Simulation summary

At the r2SCAN+rVV10 level, tetragonal Ba$_{2}$Hg (I4/mmm) shows a formation energy per atom of -0.4 eV per atom. According to r2SCAN with HSE06 band edges, Mg on Al's site in In3AlN4 (Cm) (in equilibrium with the phases into which the crystal would decompose) has a formation energy for E$_{F}$ in the middle of the band gap of 0.59 eV. According to r2SCAN, the (100) surface of La2HfSe5 (Pnma) (ending in Se over Se and 2 La) has a direction-averaged surface stress (tensile positive) of 0.0 N/m. According to r2SCAN, orthorhombic C$_{3}$Sr$_{2}$(1 0 0) (Fdd2) (outermost layer SrC, subsurface C) has a direction-averaged surface stress (tensile positive) of 0.8 N/m. At the r2SCAN level, electron self-trapping in OII-hafnium dioxide (remark: no self-trapped carrier was found) shows a self-trapping energy E$_{ST}$ of 0.00 eV. According to r2SCAN+rVV10, orthorhombic BaRbS$_{4}$Ta(1 0 0) (Pnma) (outermost layer S (out of BaS), subsurface Ba, from the bulk band edges) has an ionization energy of 4.8 eV. According to HSE06, monoclinic BiGaIn$_{2}$S$_{6}$(2 0 $\bar{1}$) (P2$_{1}$/m) (outermost layer S, subsurface BiS, from the bulk band edges) has an ionization energy of 6.6 eV. According to r2SCAN with HSE06 band edges, rhombohedral BaH$_{2}$O$_{10}$V$_{2}$Zn$_{3}$ (R$\bar{3}$m) (remark: By its imaginary polar vibration the perfect crystal would distort at 0 K, and these numbers are for the undistorted form) has an n-type doping limit below the CBM of 1.29 eV. At the r2SCAN level, monoclinic CaGe$_{2}$O$_{5}$(1 0 0) (outermost layer O, subsurface O and CaGe$_{2}$O) shows a Δz of surface O (positive away from the slab center) of -0.17 Å. According to HSE06, hexagonal barium gallate(10$\bar{1}$0) (P6$_{3}$22) (outermost layer Ba$_{2}$O$_{2}$, subsurface Ga$_{2}$O$_{3}$, from the bulk band edges) has an ionization energy of 6.2 eV. According to r2SCAN with HSE06 band edges, a Ca vacancy defect in monoclinic Ca$_{3}$Hf$_{4}$O$_{12}$Sr (Pm) (1b (0.5, 0.5, 0.41)) has a (2+/-) defect level above the top of the valence band of 1.06 eV, a (2+/-) defect level below the bottom of the conduction band of 5.01 eV, a (-/2-) defect level above the top of the valence band of 1.34 eV and a (-/2-) defect level below the bottom of the conduction band of 4.73 eV. According to r2SCAN, hexagonal InLaPd$_{2}$(0001) (P6$_{3}$/mmc) (outermost layer La, subsurface Pd) has a work function of 2.3 eV. According to r2SCAN+U, monoclinic FeO$_{8}$P$_{2}$Sn(1 0 $\bar{1}$) (P2$_{1}$/m) (outermost layer 2 O, subsurface SnO, from the bulk band edges) has an electron affinity (EA) of 4.6 eV. According to HSE06, O vacancy in LuBiO3 (C2/c) (site 8f at 0.15 0.04 0.83) (remark: further charges may be stable) has a (2+/0) defect level above the top of the valence band of 2.98 eV, a (2+/0) defect level below the bottom of the conduction band of 1.12 eV, a (0/2-) defect level above the top of the valence band of 3.40 eV and a (0/2-) defect level below the bottom of the conduction band of 0.70 eV. At the HSE06 level, SnGeS3 (P21/c) shows a theoretical monolayer bandgap E$_{g}$ of 2.73 eV. According to r2SCAN+U+rVV10, hexagonal CsI$_{3}$Ni(10$\bar{1}$0) (P6$_{3}$/mmc) (outermost layer Cs, subsurface I) has a theoretical surface bandgap E$_{g}$ of 1.80 eV.